DFT (PBEsol) run on Cd5Zn3Se8 in P3m1, neutral Se vacancy (site 1 of 8), 48-atom cell, from the pure elements finished: formation energy = 2.52 eV
HISS run on Zr₄CN₃(112̄0) in P3̄m1, trigonal, film thickness 8.0 Å finished: work function = 3.66 eV
DFT (r2SCAN) run on FePt₄Pd₄ in I4/mmm, tetragonal finished: density of states within about 0.2 eV of the Fermi level = 0.765 states/eV per atom, spin polarisation near the Fermi level = -22.23 %, largest spin moment on one atom = 3.567 μB
DFT (r2SCAN) run on HfFeGe in P4/nmm, neutral Fe-on-Ge antisite, 24-atom cell finished: mean outward shift of the defect site's first shell of neighbours = 0.035 Å, largest shift of a host atom = 0.390 Å
DFT (r2SCAN) run on Bi₂Sb₄S₄Te₅, substitutional Ge impurity at the Bi site (Ge_{Bi}) (next to 2 S and 4 Te) in a sheet, 1/4 substitution (remark: doubtful) finished: electron affinity = 5.13 eV
rMS-RPBEl run on InAuAs₂(010) in C2/m, monoclinic, film thickness 5.5 Å (remark: doubtful: it includes the strain energy of another functional's geometry) finished: surface energy = 0.65 J/m²
PET-MAD-S 1.6 (machine-learned potential) run on Nb₅Te₄(110) in I4/m, tetragonal, film thickness 21.8 Å finished: surface energy = 0.41 J/m²
r²SCAN+SOC run on CaZrIr₂(110) in P4/mmm, tetragonal, film thickness 11.4 Å finished: surface energy = 1.72 J/m²